Task: estimate the r2SCAN+rVV10//rev-vdW-DF2 result for the dissociation of CH₂NH* into CHNH* and H* on Si-terminated hexagonal MoSi₂(101̄1) (remark: the same calculation in rev-vdW-DF2 missed its lab check).
Answer: barrier height from the adsorbed reactant to the transition state 1.01 eV and transition-state level on the energy profile, with the gas-phase reactant as zero -1.37 eV

Task: estimate the optB88-vdW//rev-vdW-DF2 result for CH₃OH_ad → CH₃_ad + OH_ad on NiSi(010) (Ni/Si-term., b < a < c) (remark: the same calculation in rev-vdW-DF2 missed its lab check).
Answer: barrier height from the adsorbed reactant to the transition state 1.01 eV and transition-state level on the energy profile, with the gas-phase reactant as zero 0.16 eV

Q: What does r2SCAN+rVV10//rev-vdW-DF2 give for loss of one H atom from adsorbed CH₃C(C)CH₂ to the surface, forming CH₃C(C)CH* and H*, on Al-terminated RuAl(100) (remark: the same calculation in rev-vdW-DF2 missed its lab check)?
A: The barrier height from the adsorbed reactant to the transition state is 1.30 eV.

Q: What does RPBE//rev-vdW-DF2 give for the dissociation step *CH₃NCO → *CH₃N + *CO on the (101̄1) facet of Ru?
A: The barrier height from the adsorbed reactant to the transition state is 0.37 eV and the transition-state level on the energy profile, with the gas-phase reactant as zero is -0.68 eV.

Task: estimate the r2SCAN+rVV10//rev-vdW-DF2 result for the reaction cyclo[C(CH₂CH₃)(SiCl₃)CHCHCHCH]* → cyclo[C(CH₂CH₃)(SiCl₂)CHCHCHCH]* + Cl* on Si-terminated NiSi₂(111) (remark: the same calculation in rev-vdW-DF2 missed its lab check).
Answer: barrier height from the adsorbed reactant to the transition state 1.43 eV and transition-state level on the energy profile, with the gas-phase reactant as zero 0.36 eV

Task: estimate the RPBE//rev-vdW-DF2 result for CH₃CH(CH₃)NH₂* dissociation to CH₃C(CH₃)NH₂* + H* at the (111) surface of rhodium.
Answer: barrier height from the adsorbed reactant to the transition state 1.13 eV and transition-state level on the energy profile, with the gas-phase reactant as zero 0.67 eV

Task: estimate the optB88-vdW//rev-vdW-DF2 result for the surface reaction Al(Me-amd)Cl₂(ads) → Al(Me-amd)Cl(ads) + Cl(ads) on NiAl(110) with Al/Ni termination (Me-amd: N,N'-dimethylacetamidinate) (remark: the same calculation in rev-vdW-DF2 missed its lab check; the saddle has no imaginary mode on a rigid slab; close to its periodic image, so may depend on the cell's size; DFT didn't follow the whole path; the top lies below the separated reactants or products).
Answer: barrier height from the adsorbed reactant to the transition state 0.19 eV and transition-state level on the energy profile, with the gas-phase reactant as zero -1.46 eV

Task: estimate the rev-vdW-DF2 result for the dissociation step *Al(CH₃)₂ → *Al(CH₃) + *CH₃ on the (111) facet of Cu (remark: this method missed its lab check).
Answer: barrier height from the adsorbed reactant to the transition state 0.53 eV

Task: estimate the RPBE//rev-vdW-DF2 result for decomposition of adsorbed CH₃N(C)CH₂C to adsorbed CH₃NC and adsorbed CH₂C on Al/Co-terminated CoAl(110).
Answer: barrier height from the adsorbed reactant to the transition state 0.98 eV

Task: estimate the optB88-vdW//rev-vdW-DF2 result for the reaction Al(CH3)2I* → Al(CH3)2* + I* on Al-terminated Al3Ta(110) (remark: the same calculation in rev-vdW-DF2 missed its lab check).
Answer: barrier height from the adsorbed reactant to the transition state 0.26 eV and transition-state level on the energy profile, with the gas-phase reactant as zero -1.32 eV

Task: estimate the rev-vdW-DF2 result for the reaction Ti(NH)F3* → Ti(HF)NF2* on N/Ti-terminated TiN(100) (remark: this method missed its lab check).
Answer: barrier height from the adsorbed reactant to the transition state 2.44 eV

Task: estimate the RPBE//rev-vdW-DF2 result for CH₃C(CH₃)NH* dissociation to CH₃C(CH₃)N* + H* at the (111) surface of molybdenum.
Answer: barrier height from the adsorbed reactant to the transition state 0.99 eV and transition-state level on the energy profile, with the gas-phase reactant as zero 0.15 eV